crystal & system & functional & remark & total electron-impact ionization cross section at 20 eV [Å²] & total electron-impact ionization cross section at 30 eV [Å²] & total electron-impact ionization cross section at 50 eV [Å²] & total electron-impact ionization cross section at 70 eV [Å²] & total electron-impact ionization cross section at 100 eV [Å²] & total electron-impact ionization cross section at 200 eV [Å²] \\
\hline
gaseous SbF5 & name: antimony pentafluoride & binary-encounter-Bethe (BEB) theory on G0W0 levels//ωB97X-D3(BJ) & not checked against measurements & 0.896 & 3.60 & 6.64 & 7.99 & 8.65 & 8.02 \\